[a dielectric-dependent hybrid + SOC] junction between β-Al0.25In0.25Ga1.5O3 and β-Al0.75In0.5Ga0.75O3 (substrate: β-Ga2O3(010)): electron barrier from the first layer into the second = -0.0353 eV, calculated first layer's gap = 5.02 eV, calculated second layer's gap = 4.96 eV
[HSE06 + SOC] junction between InxGa1−xP (x = 0.5) and In0.875Al0.0625Ga0.0625P (substrate: GaAs(001)): electron barrier from the first layer into the second = -0.243 eV, hole barrier from the first layer into the second = -0.107 eV, calculated first layer's gap = 1.94 eV, calculated second layer's gap = 1.59 eV
[HSE06 + SOC] junction between ZnTe and CdSe (substrate: CdSe(001)): electron barrier from the first layer into the second = -1.34 eV, hole barrier from the first layer into the second = 0.780 eV, calculated first layer's gap = 1.95 eV, calculated second layer's gap = 1.39 eV; vs experiment: the interface of ZnTe with CdSe (zincblende): conduction band offset = 1.22 eV (in size, film, type II alignment, x-ray photoelectron spectroscopy), valence band offset = 0.64 eV (in size, film, type II alignment, x-ray photoelectron spectroscopy)
[HSE06 + SOC] junction between InSb and AlSb (substrate: In0.5Al0.5Sb(110)): electron barrier from the first layer into the second = 0.573 eV, calculated second layer's gap = 1.24 eV
[a dielectric-dependent hybrid + SOC] junction between LaScO3 and KxNa1−xTaO3 (x = 0.5) (substrate: K0.5Na0.5TaO3(001)) (remark: this method failed a lab check: barrier for electrons): electron barrier from the first layer into the second = -2.48 eV
[a dielectric-dependent hybrid + SOC] junction between β-AlxIn1−xGaO3 (x = 0.75) and β-Ga2O3 (substrate: β-Ga2O3(010)): electron barrier from the first layer into the second = -0.518 eV, calculated first layer's gap = 5.54 eV, calculated second layer's gap = 5.04 eV
[a dielectric-dependent hybrid + SOC] junction between β-AlInxGa1−xO3 (x = 0.25) and β-Ga2O3 (substrate: β-Ga2O3(001)): electron barrier from the first layer into the second = -0.528 eV, calculated first layer's gap = 5.71 eV, calculated second layer's gap = 5.04 eV
[a dielectric-dependent hybrid + SOC] junction between LaGaxSc1−xO3 (x = 0.25) and BiLuO3 (substrate: PrScO3(001)) (remark: this method failed a lab check: barrier for electrons): electron barrier from the first layer into the second = -1.71 eV
[HSE06 + SOC] junction between In0.3125Ga0.6875As0.25Sb0.75 and Al0.0625Ga0.9375As0.0625Sb0.9375 (substrate: GaSb(001)): electron barrier from the first layer into the second = 0.279 eV, hole barrier from the first layer into the second = -0.0291 eV, calculated first layer's gap = 0.313 eV, calculated second layer's gap = 0.563 eV
[HSE06 + SOC] junction between In0.1875Al0.8125As0.75P0.25 and Al0.0625Ga0.9375As0.4375P0.5625 (substrate: GaAs(001)): electron barrier from the first layer into the second = 0.104 eV, hole barrier from the first layer into the second = -0.328 eV, calculated first layer's gap = 1.95 eV, calculated second layer's gap = 1.73 eV
[HSE06 + SOC] junction between InAs and AlAs (substrate: In0.482Al0.518As(001)): electron barrier from the first layer into the second = 0.791 eV, hole barrier from the first layer into the second = 0.557 eV, calculated first layer's gap = 0.317 eV, calculated second layer's gap = 1.67 eV
[HSE06 + SOC] junction between GaAs and AlxGa1−xAs (x = 0.1875) (substrate: GaAs(001)): electron barrier from the first layer into the second = 0.119 eV, hole barrier from the first layer into the second = 0.111 eV, calculated first layer's gap = 1.30 eV, calculated second layer's gap = 1.53 eV